Simulation summary

- TaN (Fm-3m), free-standing 1.02 nm diameter [110] nanowire, 24 atoms per repeat, as Ta12N12, in a competing spin state with moments of up to 0.43 μB that sum to 0.01 μB: r2SCAN (remark: not checked against measurements; magnetic here, unlike the bulk, perhaps spuriously; another spin state competes) ballistic conductance per cross-sectional area (300 K, current along the wire) 0.356 ×10¹⁵ S/m²